DFT results

We ran PBEsol on the (010) surface of ZrTaW2C4 (P21/m) (7.8 Å film) and found that its density of states within about 0.2 eV of the Fermi level is 0.478 states/eV per atom. When U2AsN2 (#164) is calculated with LDA, the density of states within about 0.2 eV of the Fermi level is 1.878 states/eV per atom, the spin polarisation near the Fermi level is 27.86 % and the largest spin moment on one atom is 0.428 μB. Experimentally, U2AsN2 (P-3m1) has an ordered moment of 1.3 μB (for U, 4.2 K). We ran r²SCAN on PdCu2Al (#216) and found that its density of states within about 0.2 eV of the Fermi level is 0.307 states/eV per atom and its mean Fermi velocity is 11.03 10⁵ m/s. When the (100) surface of BaZn2Al5 (Immm) (10.6 Å film) is calculated with vdW-DF2, the density of states within about 0.2 eV of the Fermi level is 0.363 states/eV per atom. When the (001) surface of VW5Mo6 (#71) (13.3 Å slab) is calculated with r²SCAN, the density of states within about 0.2 eV of the Fermi level is 0.605 states/eV per atom. When the (10-10) surface of V2Mo3Cr4 (#164) (14.5 Å slab) is calculated with SCAN+rVV10, the density of states within about 0.2 eV of the Fermi level is 0.641 states/eV per atom. We ran PBEsol on the (110) surface of MgSc2Fe (#123) (4.4 Å slab) and found that its density of states within about 0.2 eV of the Fermi level is 1.458 states/eV per atom, its spin polarisation near the Fermi level is -0.29 % and its largest spin moment on one atom is 0.725 μB. When the (111) surface of Ca2Rh6B (#225) (4.7 Å slab) is calculated with r²SCAN, the density of states within about 0.2 eV of the Fermi level is 1.122 states/eV per atom. We ran r²SCAN on a (100)-oriented slab of Zr2ZnIn (~11 Å slab cut parallel to {110} of the tetragonal parent structure, with Cd occupying the outermost In sites) and found that its density of states within about 0.2 eV of the Fermi level is 1.087 states/eV per atom. We ran r²SCAN on the (010) surface of Sr2CaAu (#62) (20.6 Å slab) and found that its density of states within about 0.2 eV of the Fermi level is 0.892 states/eV per atom. When Pt4Zn3Ga (#139) is calculated with HSE06, the density of states within about 0.2 eV of the Fermi level is 0.167 states/eV per atom. When the (10-10) surface of Mg3Y2Cu (#194) (10.2 Å slab) is calculated with SG4, the density of states within about 0.2 eV of the Fermi level is 1.011 states/eV per atom. When the (010) surface of Ba3Zn4Ge2 (C2/m) (8.8 Å film) is calculated with HSE06, the density of states within about 0.2 eV of the Fermi level is 0.489 states/eV per atom. When FeCo2 (#164) is calculated with r²SCAN, the density of states within about 0.2 eV of the Fermi level is 0.805 states/eV per atom, the spin polarisation near the Fermi level is -66.18 % and the largest spin moment on one atom is 3.021 μB. When the (001) surface of Bi5Se8 (#216) (17.9 Å slab) is calculated with PBEsol, the density of states within about 0.2 eV of the Fermi level is 0.422 states/eV per atom. We ran PBEsol on a (010)-oriented slab of Au6Ag5Sn (~9 Å slab cut parallel to {11-20} of the hexagonal parent structure, with Cu occupying the outermost Ag sites) and found that its density of states within about 0.2 eV of the Fermi level is 0.306 states/eV per atom.